DFT results

PBEsol ΔSCF on r²SCAN+rVV10 geometries gives a P atom (in HP; bonded to H, and to 3 Rh of the surface) of reacted PH3 (split into HP (on Rh) and 2 × H (on Rh)) on bare Rh(111) (coverage 1.01 per nm²) (remark: its lab check passed, but had no case like this; other products may be lower) a binding energy of the P 2p3/2 photoemission line (zero at the Fermi level, calibrated using one measured line) of 129.41 eV.
scalar-relativistic MP2 predicts that an isolated pair of neutral Ar and Y atoms (lowest electronic state found, spin-unrestricted) (remark: unlike r2SCAN's) has a twice the total spin projection (2S_z) at 1 Å of 1, a twice the total spin projection (2S_z) at 1.1 Å of 1 and a twice the total spin projection (2S_z) at 1.2 Å of 1.
r²SCAN+rVV10 gives the reaction HfI4 → HfI3* + I* at a full inhibitor layer of acetylacetone (enol) (bound by Hacac → C5H7O2* + ½ H2; 2.7 per nm²) on bare Cu(111) (1.48 nm² cell) (remark: not checked against measurements; the inhibitors move aside, over an unknown barrier) a reaction energy from the separated reactants to the adsorbed products of -3.01 eV.
r²SCAN predicts that Au_i in amorphous Ni50Zr50 (relaxation started from the biggest holes in the network, averaged over sites) (remark: a learned potential made the glass) has a Bader charge of Au at the saddle point of the lowest-barrier hop of -1.47 e, an Au Bader volume in the transition state for the lowest-barrier migration hop of 24.2 Å³, a magnetic moment of Au at the saddle point of the lowest-barrier hop of 0.0 Bohr magnetons and a dNN(Au) at the saddle point of the lowest-barrier hop of 2.57 Å.
r²SCAN gives a defect pair of a lithium-on-gallium substitution and a nitrogen-on-oxygen substitution in monoclinic Ga2O3 (charge state 0, 6-fold coordinated Ga site and 3-fold coordinated O site, C1 symmetry) a N–O bond length at the defect of 1.373 Å, a mean separation of the defect's lithium atom from 2 neighbouring oxygen atoms of 1.954 Å and a net spin magnetic moment of 1 Bohr magnetons.
detailed balance with unit sticking on r²SCAN+rVV10//rev-vdW-DF2 gives Al(C2H5)2Cp adsorbed on Al/Ir-terminated IrAl(110) (remark: the same calculation in rev-vdW-DF2 missed its lab check on binding energies) a log10(kd/s⁻¹) for desorption at 200 °C of -19.5, a log10(kd/s⁻¹) for desorption at 300 °C of -12.4 and a log10(kd/s⁻¹) for desorption at 400 °C of -7.4.
RPBE+D4 predicts that the coincidence interface of Cu(111) with two sheets of 2H-MoS2 (surface cell ratio 19:12, misorientation 6.6°, ε1 = -0.2% and ε2 = -0.2% in MoS2) (remark: not checked against measurements; an idealized interface) has a work of separation on the Cu side of the interface, with the Cu interfacial layer left behind of 4.47 J/m^2.
a mean-field microkinetic model on optB88-vdW//rev-vdW-DF2 (worse than guessing on published processes) predicts that thermal atomic layer deposition of iridium from [Ir(C2H4)2(acac)] and HCHO on the Ir(111) surface (doses: 10 Pa for 2 s then 100 Pa for 10 s, with 5 s purges, acac: acetylacetonate) (remark: this model missed its lab check; the model has no sink for the precursor's carbon, so any that stays limits growth; self-limited growth, with solid C favoured) has a net GPC (Ir, 300 °C) of 2.5 atoms/nm².
BEEF-vdW on rescaled rev-vdW-DF2 geometries gives Si-terminated NbSi2(10-12) with one Si atom in the surface plane replaced by I (I displaced from the lattice site after relaxation) (remark: the same calculation in rev-vdW-DF2 missed its lab check on pure metals) a reaction energy for substituting I for Si, consuming HI(g) and yielding ½ H2(g) and Si(s) of -1.14 eV and a segregation energy E_seg with respect to the same type of site at a depth of 4.1 Å (negative if this site is favoured) of -4.51 eV.
rev-vdW-DF2 gives a coherent epitaxial W layer on a one-monolayer-thick MoS2 sheet (remark: the same calculation in r2SCAN+rVV10 missed its lab check on wetting) a wetting energy per atom for monolayer 1 (relative to unstrained bulk metal, negative if wetting is favorable) of 3.16 eV, an energy cost per atom of growing monolayer 2 from strain-free bulk metal of -0.17 eV, an energy cost per atom of growing monolayer 3 from strain-free bulk metal of 0.82 eV, a Δγ for the first monolayer, bulk-metal reference of 5.81 J/m^2 and a monolayer binding energy per adatom, relative to atoms in vacuum, for the first ML (> 0 if bound) of 5.57 eV.
r²SCAN gives a gold-on-aluminum substitution in AlN2Ti (space group I41/amd) (chemically ordered alloy) (remark: not checked against measurements) a defect formation energy of dissolved Au, chemical potentials fixed by bulk Au and bulk Al of 7.13 eV.
PBEsol (partly with r²SCAN force constants) + T-matrix and Boltzmann transport predicts that F on O's site in monoclinic HfO2 (space group P21/c) (threefold O site, charge -1, no free-carrier scattering, 1e20 defects/cm³, averaged over directions) (remark: the same calculation in r2SCAN missed its lab check on dopants that give free carriers; the change in the bonds probably reaches beyond the atoms calculated; the host's anharmonic force constants fit less well than usual; sensitive to a small gap between the defect's levels) has a lattice thermal conductivity κL at 300 K in the mass-only approximation for defect scattering of 13.1 W/m-K.
r²SCAN+rVV10 gives a (001)-oriented SrRuO3/P4mm-BaTiO3/SrRuO3 heterostructure with SrO-terminated electrodes under short-circuit boundary conditions (17 cation planes thick, ending in TiO2, cubic perovskite SrRuO3 strained to fit the film, abrupt single-domain model, with Hf in place of all the outermost cations at its top interface, polarized away from the top interface) (remark: not checked against measurements) a polarisation along the film normal at mid-thickness as a proportion of its bulk value of 72 %.
r²SCAN+rVV10 predicts that Gd-substituted polar orthorhombic ZrO2 with Gd on 6.25% of cation sites and 1.56% of the O sites vacant to compensate it ((001)-oriented film, ε = +2% (biaxial), one Zr30Gd2O63 special quasirandom structure, monodomain, x1 along the long cell axis, x3 along P referenced to fluorite) (remark: not checked against measurements) has an elastic constant C44 of 73 GPa, an elastic constant C55 of 62 GPa and an elastic constant C66 of 90 GPa.
r²SCAN+rVV10 gives Pca2₁ HfO2 with 6.25% Ce on the cation sites ((111) thin film under 0% biaxial strain, one quasirandom Hf30Ce2O64 supercell) a unit-cell volume per cation site of 33.64 Å³, an average polar anion displacement relative to the fluorite structure of 0.279 Å and an average in-plane stress (positive = tensile, negative = compressive) of 0.3 GPa.
LDA predicts that a 3-layer stack of MoS2 in AbA BcB CaC stacking (sites lettered from the bottom, anions in capitals, doped by two symmetric gates, carriers at 300 K, atoms held fixed) (remark: not checked against measurements; rough if the carriers fill a light pocket) has a Fermi level (VBM set to zero) when doped with 3×10¹³ holes per square centimetre of -92 meV, a Fermi level (VBM set to zero) when doped with 1×10¹³ holes per square centimetre of -20 meV, a Fermi level (VBM set to zero) when doped with 0.3×10¹³ holes per square centimetre of 23 meV, an EF relative to the CBM (ns = 0.3×10¹³ cm⁻²) of -71 meV, an EF relative to the CBM (ns = 1×10¹³ cm⁻²) of -38 meV and an EF relative to the CBM (ns = 3×10¹³ cm⁻²) of -4 meV.
HSE06-D3//r²SCAN+rVV10 predicts that HF adsorbed on Si0.5Ge0.5(100)-(2×1), with one Cl on each dimer atom (coverage 0.82 per nm², intact) (remark: not checked against measurements; one random arrangement of the alloy) has an E_slab+ads − E_slab − E_ads,free of -0.28 eV.
r²SCAN predicts that Co-substituted m-phase Hf0.5Zr0.5O2 (P21/c) with a Co cation fraction of 3.12% and a compensating O-vacancy fraction of 1.56% (stress-free, Zr16Hf15CoO63 SQS supercell, one configuration) has a direction-averaged clamped-strain static permittivity of 18.6, an ε_min^S (static, smallest principal value) of 15.6, a middle principal static relative permittivity at fixed strain of 19.5 and an ε_max^S (static, largest principal value) of 20.8.
transition-state theory on ωB97M-V//r²SCAN+rVV10 gives the reaction O-H* + Ru(EtCp)2 → O-Ru(EtCp)* + EtCpH (Ru(EtCp)2 = bis(ethylcyclopentadienyl)ruthenium) at a full inhibitor layer of pivalic acid (bound by tBuCOOH + OH* → C5H9O2* + H2O; 2.8 per nm²) on amorphous SiO2 with 4.1×10¹⁴ OH/cm² (supercell area 1.45 nm², p_gas = 10 Pa) (remark: not checked against measurements; one patch of a glass that a learned potential made; the slab has a lower form; with estimated vibrations) an Arrhenius parameter Ea for the rate constant from the adsorbed state at 250 °C of 3.53 eV, a decadic logarithm of the rate coefficient in s⁻¹ for reaction out of the adsorbed state at 250 °C of -23.0, a log10(k_rev/s⁻¹) at 250 °C of 5.6 and a lg of the reactive collision probability at the surface at 250 °C of -34.5.
r²SCAN gives Si interstitial at the Si core of the vacancy-type Frank partial in CSi (space group P63mc) (4H polytype, b = 1/4[0001], u = ⟨11-20⟩, stacking-fault plane (0001), lowest-energy core model found, linear defect density 1 per 12.3 Å) (remark: not checked against measurements) a +2/+1 charge-state transition energy at the dislocation core, referenced to the bulk valence band edge of 0.85 eV, a +1/-2 charge-state transition energy at the dislocation core, referenced to the bulk valence band edge of 1.45 eV, a +3/+2 charge-state transition energy in the bulk crystal, away from the dislocation, referenced to the bulk valence band edge of 0.53 eV and a +2/0 charge-state transition energy in the bulk crystal, away from the dislocation, referenced to the bulk valence band edge of 1.81 eV.
r²SCAN+rVV10 predicts that clean monoclinic ZrO2(001) substrate after HF adsorption (coverage 0.93 per nm², reacted: split into F (on Zr) and H (on O), 1 F-H bond opened) (remark: the surface is metastable, as it has a lower form) has a shortest F_ads–Zr_surf bond distance of 1.97 Å, a shortest H_ads–O_surf bond distance of 0.97 Å and a shortest H-bond distance r(H···F), surface O-H donor of 1.95 Å.
rev-vdW-DF2 predicts that gaseous Al2(NiPr2)2H4 (from the crystal with space group C2/c, 2 formula units per primitive cell) has a total dipole moment μ_tot of 0.00 D, a lowest vibrational frequency in the harmonic approximation of 11 cm^-1 and an average Al–N bond length of 1.986 Å.
r²SCAN+rVV10 predicts that the reaction C2H3O2* + H2O → AcOH + OH* at a full inhibitor layer of acetic acid (bound by AcOH → C2H3O2* + ½ H2; 7.4 per nm²) on clean W(110) surface (1.48 nm² supercell) (remark: an unconfirmed saddle) has a Bader charge of the reacting H atom at the transition state of 0.65 e.
r²SCAN predicts that a Zn atom (bonded to 4 O; 2.60 Å from the defect) at an O vacancy (charge 0; the missing O was bonded to 2 In and 2 Zn; nearest metals In at 2.1 Å, Zn at 2.1 Å, Zn at 2.6 Å, In at 3.2 Å and In at 3.5 Å) in amorphous phase of In-Ga-Zn-O with 4:2:3 cation stoichiometry (remark: not checked against measurements; a learned potential made the glass; it may ionize in a larger cell; includes a lasting rearrangement of the glass; with the core hole its sign may differ) has an initial-state zinc 1s core-electron binding energy minus its mean value in the film without defects of 0.33 eV and a Zn 1s binding energy shift in the initial-state approximation, relative to the same atom without the defect of 0.39 eV.
RPBE on r²SCAN geometries predicts that silicon diffusion via vacancies in CNTi2 (space group I41/amd) (ordered alloy, substitutional on the Ti site, paired with a Ti vacancy) (remark: the same calculation in r2SCAN missed its lab check; diffusion in real samples may be far faster) has a diffusion activation energy at the equilibrium vacancy concentration, bulk Ti reference of 8.56 eV.
HISS predicts that the O-site N dopant in amorphous InGaZnO (In/Ga/Zn = 1/4/1) (O site originally coordinated by two Ga at 1.82 and 1.83 Å and one Zn at 2.02 Å) (remark: a learned potential made the glass; not checked against measurements, and a related check on crystals missed; a single hole may be bound too weakly; one site in one model) has a charge-state transition level (0/−1) under the CBM of 0.83 eV and a charge-state transition level (0/−1) referenced to the VBM of 3.11 eV.
scalar-relativistic r²SCAN predicts that a pair of neutral Be and Au atoms in vacuum (lowest electronic state found, interaction energy divided by the bare nuclear Coulomb repulsion) (remark: not checked against measurements) has a screening function at an interatomic distance of 1.6 Å of -0.000229 and a screening function at an interatomic distance of 1.8 Å of -0.000941.
HSE06+rVV10 on r²SCAN+rVV10 geometries gives Re adatom on a free-standing 1H-MoS2 monolayer containing a single top-layer S vacancy (remark: not checked against measurements; from below, a trap on the path costs more to leave; assumes that the spin changes freely) an out-of-plane diffusion barrier across the sheet from the top side, from the landing site of 3.48 eV and a through-sheet diffusion barrier from below, starting at the landing site of 0.47 eV.
HSE06-D3(BJ)//r²SCAN+rVV10 predicts that the reaction SiH2* → SiH* + H* (decomposition of an adsorbed fragment; the group's H moves to a surface Si atom that is two bonds from its site) bridging the two atoms of one dimer (Si and Si) on otherwise clean Si(001)-2×1 under −3.0% in-plane strain (2.22 nm² surface cell) (remark: not checked against measurements) has a reaction energy for forming the product at the most favorable site found of 0.13 eV.
HSE06 gives substitutional N on the O site in amorphous In-Ga-O (In:Ga = 2:1) (on O site, pre-defect bond distances to Ga/In/In = 1.83/2.03/2.11 Å) (remark: a learned potential made the glass; not checked against measurements, and a related check on crystals missed; the RPA puts such levels lower in energy; one site in one model) a charge-state transition level (+1/−1) under the CBM of 0.46 eV.
rev-vdW-DF2 on r²SCAN+rVV10 geometries gives one Ne atom in amorphous Si4O5N2 (at one cell's bottleneck, in a ring of 7 Si, 2 N and 5 O atoms, centred 2.11 Å from the nearest atom of the undisturbed glass, closest contact Ne to N 2.31 Å) (remark: not checked against measurements; a learned potential made the glass; the barrier is only a lower bound for its path; the top is approximate, as no saddle converged) a bottleneck energy of the easiest permeation path through the glass, relative to the permeant in vacuum of 1.18 eV and a migration energy Em (deepest site to the peak of the lowest-barrier path across the glass) of 1.25 eV.
CCSD(T)//ωB97X-D3(BJ) gives the dissociative attachment process e + WH2F4 → F⁻ + WH2F3 in the gas phase (remark: not checked against measurements) a thermochemical threshold Eth(0 K) of 1.48 eV.